Simulation summary

clean α-quartz SiO$_2$(0001) closed with siloxane bridges, one impact of a neutral 25 eV Ar atom, incident along the normal, aimed at a point 0.1 Å from the highest Si atom, on a line that passes 1.57 Å from O at the top and 1.51 Å from O 0.1 Å below the top, slab at 0 K, at the moment of the greatest force on the projectile by r2SCAN (remark: not checked against measurements; one trajectory, not a mean) => potential energy (relative to the slab at rest and the projectile far away) 15.79 eV
fluorinated m-HfO$_2$($\bar{1}$11) holding 18.3 F/nm², after 2.3/nm² exchanges of O for 2 F, one impact of a neutral 25 eV Ar atom, θ$_i$ = 0°, b = 1.32 Å from F at +1.0 Å and 0.56 Å from Hf at −0.5 Å relative to the top, T$_{slab}$ = 0 K, at max force on the projectile by r2SCAN (remark: not checked against measurements; one trajectory, not a mean) => potential energy (relative to the slab at rest and the projectile far away) 11.26 eV